Computed values

oxygen vacancy (V_O) close to the interface between amorphous ZrO2 and amorphous Al2O3, at a depth of 0.6 Å in amorphous ZrO2 from interface 2, with 1 Al and 3 Zr nearest neighbors, E_F = E_VBM of a-ZrO2, relative to molecular O2 by r2SCAN (remark: one site in one model; not checked against measurements) -> defect formation energy E_f for q = +1 3.51 eV, defect formation energy E_f for q = 0 6.34 eV
low-density amorphous InGaZnO4 (4.75 g/cm³), H atom (neighbours Ga at 1.63 Å (which has 3 O), Zn at 1.74 Å (3 O); nearest O at 2.71 and 2.77 Å) at an O vacancy holding one H (charge 0; as H on metal; the missing O was bonded to 2 Ga and 1 Zn; nearest metals Zn at 1.7 Å, Ga at 1.7 Å, Ga at 2.7 Å, Ga at 3.6 Å and In at 3.8 Å) by HSE06 on r2SCAN geometries (remark: not checked against measurements; a learned potential made the glass; it may ionize in a larger cell; this form is never the stable one in HSE06) -> isotropic ¹H HFCC 7.5 MHz, ¹H hyperfine coupling tensor principal component (smallest in magnitude) 6.5 MHz, second-strongest principal hyperfine coupling to the hydrogen-1 nucleus 6.9 MHz, ¹H hyperfine coupling tensor principal component (largest in magnitude) 9.1 MHz
Sc in place of Al paired with O in place of N at the 180° domain wall on (21-30) in wurtzite AlN, an IDB* with a kink every 2½ cells, whose step moves those kinks, charge +1, defect at (0.333, 0.667, 0) and (-0.333, 0.333, 0) of the non-polar parent's cell, one defect per 123 Å² of wall by HSE06 on r2SCAN+rVV10 geometries (remark: not checked against measurements; uncorrected for its images' field, which can attract the wall) -> overall activation energy for the domain wall to cross the defect, easier direction 1.708 eV, highest overall energy barrier for domain-wall motion past the defect in the harder direction 1.766 eV
gaseous Sb(CF3)Cl, name: chloro(trifluoromethyl)antimony by ωB97M-V//ωB97X-D3(BJ) (remark: not checked against measurements) -> adiabatic ionization energy (AIE) 8.75 eV
polar orthorhombic (Pca2_1) HfO2, Si on 3.12% of cation sites, uncompensated O vacancies on 3.12% of O sites, zero stress, single Hf31SiO62 SQS, homogeneous polarization switching via the tetragonal phase by r2SCAN+rVV10 (remark: the tetragonal structure is distorted) -> transition-state cell volume normalised by the number of cation sites 33.08 Å3, calculated band gap (at the transition state) 1.65 eV
α-tungsten monoboride by rev-vdW-DF2 -> nearest-neighbour B-B distance 1.890 Å, shortest B-W interatomic distance 2.323 Å, nearest-neighbour W-W distance 2.853 Å
free-standing 2H-WSe2 monolayer with Cl replacing one Se atom and a neighbouring Se atom missing from the same plane by r2SCAN+rVV10 (remark: a lower bound, as the guest's own compounds aren't counted; not checked against measurements) -> neutral dopant formation energy in W-rich conditions with Cl2(g) as the Cl reference 1.83 eV, neutral dopant formation energy in Se-rich conditions with Cl2(g) as the Cl reference 3.45 eV
atomic N adlayer on Si-terminated CoSi2(111), periodic surface cell of 1.12 square nanometres by rev-vdW-DF2 -> Φ at 0.9 adsorbates per nm² 4.97 eV, average Bader charge per adsorbate at a coverage of 0.9 nm⁻² -1.86 e
bare Mo(110), reaction MoCl5 → MoCl4* + Cl* at a full inhibitor layer of 1-octanethiol (bound by OctSH → C8H17S* + ½ H2; 5.9 per nm²), less one molecule per cell,, 1.54 nm² cell by rev-vdW-DF2//r2SCAN+rVV10 (remark: not checked against measurements; its electronic state is in doubt; the inhibitors move aside, over an unknown barrier; the reference layer relaxed to a lower form) -> final-state energy with products adsorbed, relative to reactants at infinite separation -3.04 eV
Ga2O3 (amorphous), O atom (neighbours Ga at 1.83 Å (which has 4 O), Ga at 1.92 Å (5 O), Ga at 1.93 Å (4 O)), undefected host, quenched structure no. 2, broadening width 1 eV, energies corrected to reproduce the experimental peak in ZnO by r2SCAN with a full core hole (remark: not checked against measurements; a learned potential made the glass) -> O K-edge XAS peak cross-section (1st of 4 peaks) 1.23 Mb, O K-edge absorption cross section at the 2nd of 4 peaks 0.88 Mb, O K-edge absorption cross section at the 3rd of 4 peaks 1.05 Mb, absolute height of the 4th of 4 oxygen K-edge XAS peaks 0.53 Mb
a-Si3N4 with 4.3 NH2/nm² and 4.3 NH/nm², reaction [C4H10N]H* + RuO4 → [C4H10N]ORuO2(OH)* at a full inhibitor layer of butylamine (bound by BuNH2 → C4H11N*; 1.7 per nm²), 1.16 nm² slab cell, gas phase at 10 Pa by transition-state theory on rev-vdW-DF2//r2SCAN+rVV10 (remark: not checked against measurements; its edge-sharing tetrahedra may be unusually reactive; its electronic state is in doubt; one patch of a glass that a learned potential made; the adsorbed precursor is ionized, so this holds only at about one per cell; the slab has a lower form; with estimated vibrations) -> Arrhenius activation energy referenced to the adsorbed state at 250 °C 0.82 eV, decadic logarithm of the rate coefficient in s⁻¹ for reaction out of the adsorbed state at 250 °C 3.4
TiCl2(NH2)2(g) dissociating to TiCl2(NH2)(g) and NH2(g) by r2SCAN-D4//ωB97X-D3(BJ) (remark: not checked against measurements) -> BDE(0 K) 3.51 eV
SiO2 (amorphous, OH surface density 4.1/nm²), etch step (*O)3SiF + H2S(g) → (*O)2SiF(SH) + *OH (H2S breaking the Si-O back bond), cleavage of the 1.63 Å bond of the Si initially coordinated by F at 1.58 Å and O at 1.60, 1.61 and 1.63 Å, cell area 1.45 nm² by HSE06-D3(BJ)//r2SCAN+rVV10 with a CCSD(T) cluster correction (remark: not checked against measurements; one patch of a glass that a learned potential made; one site of one small amorphous model; the reference surface relaxed to a lower form; the surface is metastable, as it has a lower form) -> binding energy of the reactant to the surface (negative if bound) -0.45 eV, reaction energy from separated reactants to product -0.28 eV
gas-phase dissociation Nb(OMe) → Nb + OCH3 by r2SCAN-D4//ωB97X-D3(BJ) (remark: not checked against measurements) -> BDE(0 K) 4.07 eV
HfO2 (hafnium oxide) (Pca2_1, no. 29), Al_Hf–N_O, global-minimum configuration found for each charge state by HSE06 (remark: the supercell may bias an open shell's anisotropy; not checked against measurements) -> strain derivative of the defect formation energy, dE_f/dε, for biaxial tension in the (001) plane, q = -1, E_F at the VBM 34 meV/%, dE_f/dε (uniaxial stress ∥ [100], tensile ε > 0, q = -1, E_F = E_VBM) -1 meV/%
a-MoO3 with 4.1 OH/nm² (Mo native oxide model), reaction O-[C6H11]* + MoO2Cl2 → O-MoO2Cl* + [C6H11]Cl at a full inhibitor layer of 3-hexyne (bound by hexyne + H* → C6H11*; 2.7 per nm²), less one molecule per cell,, 1.46 nm² periodic slab model by optB88-vdW//r2SCAN+rVV10 (remark: not checked against measurements; one patch of a glass that a learned potential made) -> final-state energy with products adsorbed, relative to reactants at infinite separation -0.36 eV, overall reaction energy, separated reactants to separated products 0.32 eV